First-principles data

Si(100)-(2×1) surface with one NH2 and one H per dimer (all NH2 on the same side of the dimer row), etch step (*Si)2(*SiH)Si(NH2) + H2O(g) + H2O(g) → (*Si)(*SiH)Si(NH2)(OH) + *SiH + H2O(g) (H2O breaking the Si-Si back bond, with a second H2O as the proton's relay), 1.18 nm² supercell / r2SCAN+rVV10 (remark: its k-points omit Γ, so the gap may be too wide) / highest occupied level of the slab (before the step, relative to vacuum): -4.54 eV / lowest unoccupied level of the slab (before the step, relative to vacuum): -3.02 eV / highest occupied level of the slab (after the step, with any gaseous product gone, relative to vacuum): -4.54 eV
unsupported 6-cation-layer (011) slab cleaved from ferroelectric o-HfO2 (Pca21), P ∥ c, 3 H2O(ads) per face and 1 H⁺ transferred (+ face → − face) per 37 Å² cell / one-shot HSE06 on r2SCAN+rVV10 orbitals and geometries (remark: not checked against measurements) / surface energy (mean of both faces, relative to the crystal and free H2O at 0 K): -0.07 J/m² / energy relative to the bulk monoclinic (P21/c) phase and free H2O at 0 K: 43.0 meV per cation / energy of the crystal that it was cut from relative to the bulk monoclinic (P21/c) phase: 71.9 meV per cation / energy change from the bare film (per cell, taking up H2O, negative if favorable): -8.702 eV
4H-SiC in P63mc, F on C's site, 4H polytype, hexagonal (h) C site, neutral, 1 unpaired electron, F relaxed off the site / DFT (PBEsol) (remark: from a small supercell, whose images affect the defect strongly; rough, as an atom is too loosely held to be harmonic) / on-site force constant of F (softest direction): 1.8 eV/Å² / on-site force constant of F (intermediate direction): 5.0 eV/Å² / on-site force constant of F (stiffest direction): 13.0 eV/Å²
α-cristobalite SiO2(101) with 4.9 single silanols per nm², reaction O-Hf(NEt2)3* + H2S → O-Hf(NEt2)2(SH)* + HNEt2 (co-reactant's ligand exchange; following O-H* + Hf(NEt2)4 → O-Hf(NEt2)3* + HNEt2; the grafted Hf is bonded to one O and one OH of the surface), 1.63 nm² cell / r2SCAN+rVV10 / Bader charge of the reacting Hf atom at the transition state: 2.53 e / Bader charge of the reacting N atom at the transition state: -1.20 e / Bader charge of the reacting S atom at the transition state: -0.46 e / Bader charge of the reacting H atom at the transition state: 0.35 e